r2SCAN shifted to the HSE06 gap gives AgBaO₈Se₂ (P1̄, no. 2) a computed absorption onset energy minus bandgap of 0.11 eV, a photon energy hν at the 10 per micron onset of direct absorption of 3.11 eV, a 589 nm absorption coefficient due to k-conserving transitions of 0.00 per μm and a photovoltaic efficiency limit of a 0.5 μm film from direct optical transitions of 11.3 %.
r2SCAN shifted to the HSE06 gap gives EuReH9 (P63/mmc) a computed absorption onset energy minus bandgap of 0.03 eV, a photon energy hν at the 10 per micron onset of direct absorption of 2.79 eV, a 589 nm absorption coefficient due to k-conserving transitions of 0.00 per μm and a photovoltaic efficiency limit of a 0.5 μm film from direct optical transitions of 12.7 %.